Calculated properties

formula	system	theory	remark	result
I in place of one Mo atom 5.0 Å below the Si-terminated tetragonal MoSi2(112) surface	-	RPBE on rescaled rev-vdW-DF2 geometries	the same calculation in rev-vdW-DF2 missed its lab check on pure metals; metastable, as a structure with a displaced host atom lies lower	I_Mo defect formation energy with chemical potentials fixed by gas-phase HI minus ½ H₂ for I and the elemental solid for Mo 8.10 eV
amorphous indium gallium oxide with an atomic In:Ga ratio of 3:1	O atom (bonded to 4 In; 3.05 Å from the defect) (the lower in shift of 2 such) at an O vacancy holding two H (charge +2; as one H on metal and a hydroxyl; the missing O was bonded to 3 In; nearest metals In at 1.8 Å, In at 2.2 Å, In at 2.3 Å, In at 3.7 Å and In at 3.7 Å)	r²SCAN	not checked against measurements; a learned potential made the glass; without the cell's charged background, about 0.2 eV higher per unit of positive charge; with the core hole its sign may differ	O 1s BE shift (initial state only) vs. mean O BE of the defect-free film 0.13 eV; initial-state oxygen 1s core-electron binding energy minus that of the same atom without the defect 0.03 eV
polar orthorhombic (Pca21) Hf₀.₅Zr₀.₅O₂ with Sc on 6.25% of the cation sites and compensating vacancies on 1.56% of the O sites	(111)-oriented film at +1% epitaxial strain, biaxial, one Hf₁₅Zr₁₅Sc₂O₆₃ special quasirandom structure, uniform switching through the t-phase	PBEsol	not checked against measurements	ΔEsw (switching barrier) 43.4 meV per formula unit; energy of the switched state referenced to the as-built state, dopants staying on the same sites 6.2 meV per formula unit; Ps = ΔP/2 along the c axis 48.5 μC/cm2
hexagonal copper(I) phosphide	geometry optimized at the r²SCAN level	LAK	-	product of bulk resistivity and electron mean free path for current along a, with constant mean free path 69.2 ×10⁻¹⁶ Ω m²; (ρ₀λ)_c, constant mean free path 83.4 ×10⁻¹⁶ Ω m²; product of bulk resistivity and electron mean free path ρ0λ (constant λ, conductivity averaged over directions) 73.4 ×10⁻¹⁶ Ω m²
an extra Be atom in hydrogenated amorphous silicon carbonitride (SiCN:H) with 39% H	Fermi level at mid-gap	HSE06 on r2SCAN geometries	not checked against measurements; the glass is a bond-switching model; no lower charge was tried	ground-state charge state 0.00 e
amorphous indium zinc oxide with an atomic In:Zn ratio of 1:3	Zn atom (bonded to 4 O; 3.12 Å from the defect) at an O vacancy (charge 0; the missing O was bonded to 1 In and 3 Zn; nearest metals Zn at 1.8 Å, Zn at 1.8 Å, Zn at 1.8 Å, In at 2.2 Å and Zn at 3.1 Å)	r²SCAN	such values missed their lab check; a learned potential made the glass; includes a lasting rearrangement of the glass	C_Q(⁶⁷Zn) 10.9 MHz; quadrupolar asymmetry parameter ηQ 0.47
gas-phase dissociation MoCl5(NMe3) → MoCl4(NMe3) + Cl	-	r2SCAN-D4//ωB97X-D3(BJ)	not checked against measurements	BDE at 0 K 1.86 eV
reaction HOF(g) + e⁻ → OH⁺(g) + F(g) + 2e⁻	-	CCSD(T)//ωB97X-D3(BJ)	not checked against measurements	thermodynamic energy threshold E_thr at 0 K 14.92 eV
m-zirconia	S atom occupying an O lattice site, charge 0, on the O site with 3 Zr at 2.05 to 2.16 Å, atom: Zr with 6 O at 2.05 to 2.35 Å and 1 S at 2.40 Å, 2.4 Å from the defect	r²SCAN	-	ground-state Bader charge of Zr 2.55 e; Bader charge difference Δq of Zr (defective minus pristine crystal) -0.11 e
CrB-type tungsten monoboride	-	HSE06	not checked against measurements	ballistic conductance per unit area across the (001) plane 1.23 ×10¹⁵ S/m²; ballistic conductance per unit area across the (100) plane 0.879 ×10¹⁵ S/m²; ballistic conductance per unit area across the (010) plane 0.946 ×10¹⁵ S/m²; ballistic conductance per unit area across the (110) plane 0.900 ×10¹⁵ S/m²; ballistic conductance per unit area across the (101) plane 1.03 ×10¹⁵ S/m²; ballistic conductance per unit area across the (011) plane 1.19 ×10¹⁵ S/m²
the gas-phase dissociative electron attachment e⁻ + POCl3 → POCl2⁻ + Cl	-	ωB97M-V//ωB97X-D3(BJ)	not checked against measurements	thermodynamic energy threshold E_thr at 0 K -0.01 eV
gaseous CHFClI	name: chlorofluoroiodomethane	B2GP-PLYP-D3(BJ)//ωB97X-D3(BJ)	-	vertical IE 9.93 eV; first adiabatic ionization energy 9.84 eV
aqueous oxidation of the Si-Si bond of SiH3-SiH3 (a cluster model of silicon) by peracetic acid	one-step oxidation, [etchant] = 1 M, 3 extra explicit H2O	ωB97M-V/SMD//B3LYP-D4	this method missed its lab check	largest free energy barrier at 25 °C measured from the reactants or any preceding minimum 117.0 kJ/mol; log10 of the pseudo-first-order Eyring rate constant per bond in s⁻¹ at 25 °C and 1 mol/L etchant -7.7; common logarithm of the per-bond second-order rate constant k2 in L mol⁻¹ s⁻¹ (Eyring theory, 25 °C, infinite dilution) -7.7
ligand-exchange equilibrium [Sb(OH)₄]⁻ + C₂H₅NO₂ ⇌ [Sb(C₂H₄NO₂)(OH)₃]⁻ + H₂O in water	ligand, in any protonation state: glycinate	ωB97M-V/SMD//B3LYP-D4 with no outer waters	not checked against measurements, and ωB97M-V/SMD's mean absolute error on binding constants is 8.1 log units	log Keq at 25 °C 4.1; ΔG° of reaction at 25 °C -23.2 kJ/mol
amorphous InGaZnO4 of low density (5.24 g/cm³)	O atom (bonded to 2 In and 2 Zn; 3.51 Å from the defect) at interstitial H (charge -1; as a hydroxyl; nearest metals In at 2.6 Å, Zn at 2.6 Å, Ga at 3.0 Å, Ga at 3.0 Å and Ga at 3.1 Å)	r²SCAN	such values missed their lab check; a learned potential made the glass; metals trap two of the electrons, and in HSE06 such forms are almost never as stable as charge +1	¹⁷O quadrupole coupling constant (C_Q) -1.78 MHz; quadrupolar asymmetry parameter ηQ 0.86
SiO₂ (amorphous, Si-CH₃ coverage 4.1 nm⁻²)	surface O atom (bonded to 2 Si, and to Ta of the adsorbate; 0.9 Å below the adsorbate-free surface's top heavy atom) beside intact adsorbed TaCl5, adsorbate coverage of 0.69 per nm²	PBEsol ΔSCF on r2SCAN+rVV10 geometries	its lab check passed, but had no case like this; one small patch, and a learned potential made the glass	O 1s XPS peak position on a binding-energy scale zeroed at the adsorbate-free surface's vacuum level and calibrated with one measured line 537.71 eV; O 1s binding energy shift relative to the substrate peak 0.40 eV